DFT results

1. Ru2RhCo4Ni [P4/mmm, tetragonal]: rVV10 (remark: doubtful) elastic stiffness constant C44 169.2 GPa, magnetocrystalline anisotropy K per atom (K > 0 for an easy axis) -0.070 meV atom⁻¹, MCA energy density (+ easy axis, − easy plane) -0.919 MJ/m³, M_orb for the most magnetic atomic species 0.056 μB, polycrystalline Poisson's ratio ν (Hill average) 0.263, polycrystalline longitudinal elastic wave velocity vl 6.145 km/s
2. MnWB [P4/mbm, tetragonal], in the MoWB lattice: MACE-MPA-0 (machine-learned potential) elastic stiffness constant C44 100.3 GPa, polycrystalline Poisson's ratio ν (Hill average) 0.193, polycrystalline longitudinal elastic wave velocity vl 4.736 km/s, shear sound speed (polycrystalline) 2.922 km/s, ΘD (elastic) 416.8 K
3. Co2BO3F [R-3c]: r2SCAN meta-GGA (remark: not the ground state) elastic stiffness constant C44 4.20 GPa, highest spin magnetic moment among all atomic sites 2.566 μB, polycrystalline Poisson's ratio ν (Hill average) 0.423
4. Hf4C3 [R-3m, rhombohedral]: SevenNet-l3i5 (machine-learned potential) elastic stiffness constant C44 92.78 GPa, polycrystalline Poisson's ratio ν (Hill average) 0.272, polycrystalline longitudinal elastic wave velocity vl 5.359 km/s, shear sound speed (polycrystalline) 2.999 km/s, ΘD (elastic) 409.8 K
5. Ta4VFe5 [P4/mmm]: MACE-MPA-0 (machine-learned potential) elastic stiffness constant C44 75.21 GPa, polycrystalline Poisson's ratio ν (Hill average) 0.354, polycrystalline longitudinal elastic wave velocity vl 4.668 km/s, shear sound speed (polycrystalline) 2.220 km/s, ΘD (elastic) 309.9 K
6. LiTmS2 [R-3m, rhombohedral]: PET-OMat-S (machine-learned potential) elastic stiffness constant C44 18.77 GPa, polycrystalline Poisson's ratio ν (Hill average) 0.255, polycrystalline longitudinal elastic wave velocity vl 4.208 km/s, shear sound speed (polycrystalline) 2.413 km/s, ΘD (elastic) 295.0 K
7. ordered Sr0.25Ca0.75Ni [P3m1, trigonal]: PET-OMat-S (machine-learned potential) elastic stiffness constant C44 7.98 GPa, polycrystalline Poisson's ratio ν (Hill average) 0.274, polycrystalline longitudinal elastic wave velocity vl 3.861 km/s, shear sound speed (polycrystalline) 2.155 km/s, ΘD (elastic) 242.4 K
8. HfMnIr2 [Fm-3m]: HSE06 hybrid DFT elastic stiffness constant C44 134.5 GPa, highest spin magnetic moment among all atomic sites 4.353 μB, polycrystalline Poisson's ratio ν (Hill average) 0.321, polycrystalline longitudinal elastic wave velocity vl 4.568 km/s, shear sound speed (polycrystalline) 2.345 km/s, ΘD (elastic) 310.8 K
9. HfV2N [P4/nmm]: PET-OMat-S (machine-learned potential) (remark: doubtful: the cell is unstable against strain in DFT) elastic stiffness constant C44 52.97 GPa, polycrystalline Poisson's ratio ν (Hill average) 0.321, polycrystalline longitudinal elastic wave velocity vl 5.713 km/s, shear sound speed (polycrystalline) 2.931 km/s, ΘD (elastic) 416.9 K
10. Hg2MgSeTe2 [P3m1]: PET-OMat-S (machine-learned potential) elastic stiffness constant C44 11.98 GPa, polycrystalline Poisson's ratio ν (Hill average) 0.330, polycrystalline longitudinal elastic wave velocity vl 2.930 km/s, shear sound speed (polycrystalline) 1.475 km/s, ΘD (elastic) 152.6 K
11. HfZr5N6 [P-62m]: SevenNet-0 (machine-learned potential) elastic stiffness constant C44 54.97 GPa, polycrystalline Poisson's ratio ν (Hill average) 0.347, polycrystalline longitudinal elastic wave velocity vl 6.170 km/s, shear sound speed (polycrystalline) 2.988 km/s, ΘD (elastic) 421.2 K
12. Nb2RuAl3 [P63/mmc, hexagonal]: PET-OMat-S (machine-learned potential) elastic stiffness constant C44 102.5 GPa, polycrystalline Poisson's ratio ν (Hill average) 0.254, polycrystalline longitudinal elastic wave velocity vl 6.532 km/s, shear sound speed (polycrystalline) 3.753 km/s, ΘD (elastic) 495.4 K